DFT results

We ran r2SCAN meta-GGA on Al<sub>2</sub>Ca<sub>2</sub>Cd<sub>3</sub>Ga<sub>2</sub>Zn (space group C2) ([001]–[010] shear strain: +1.5%) and found that its average DOS within approximately ±0.2 eV of the Fermi level is 0.317 states/eV per atom, its strain energy per atom is 0.417 meV/atom and its stress in shear is 0.453 GPa.